Crystal & System & Method & Remark & Principal component of A(¹⁴N) with the smallest absolute value [MHz] & Nitrogen-14 hyperfine interaction tensor eigenvalue with the middle absolute value [MHz] & ¹⁴N HFC tensor principal value of greatest magnitude [MHz] & Core-polarization correction to the ¹⁴N Fermi-contact hyperfine coupling [MHz] \\
\hline
aluminium nitride (AlN) & pair made of a H interstitial defect and substitutional Sc on the Al site, charge 0, spin 1/2, about Cs symmetry, nucleus: N with 4 Al at 1.89 to 1.93 Å and 1 H at 2.09 Å, 2.09 Å from the atom with the most spin, mean of 2 alike & hybrid DFT (HSE06) & this charge is never the stable one & 8.23 & 8.26 & 19.7 & -3.44 \\
gallium mononitride (GaN) & substitutional Ca on the Ga site, charge 0, spin 1/2, about Cs symmetry, nucleus: N with 4 Ga at 1.93 to 1.96 Å, 2.89 Å from the atom with the most spin, mean of 2 alike & hybrid DFT (HSE06) & - & 0.63 & 0.64 & 10.7 & -3.30 \\
germanium (Ge) & pair made of N at a substitutional site and In at a substitutional site, at the measured lattice, charge -1, spin 1/2, about C3v symmetry, nucleus: N with 3 Ge at 2.05 to 2.06 Å and 1 In at 2.32 Å, part of the defect, 2.05 Å from the atom with the most spin & hybrid DFT (HSE06) & the cell is far too small for this state; sensitive to the k-mesh & 150 & 150 & 153 & 4.28 \\
gallium monoarsenide (GaAs) & pair made of substitutional Sn on the Ga site and substitutional N on the As site, charge 0, spin 1/2, about C3v symmetry, nucleus: N with 3 Ga at 2.03 Å and 1 Sn at 2.37 Å, part of the defect and with the most spin & hybrid DFT (HSE06) & - & 113 & 113 & 138 & -6.58 \\
hexagonal boron nitride & pair made of antisite N on the B sublattice and antisite B on the N sublattice, at the measured lattice, charge +1, spin 1/2, about Cs symmetry, nucleus: N with 1 N at 1.34 Å and 2 B at 1.45 to 1.54 Å, with the most spin & hybrid DFT (HSE06) & - & -5.31 & -5.42 & 54.8 & -19.7 \\